TaNbN2 (P-6, hexagonal), -4.5% uniaxial strain along [0001] | TPSS | density of electronic states g(E) within roughly 0.4 eV on either side of the Fermi level 0.115 states/eV per atom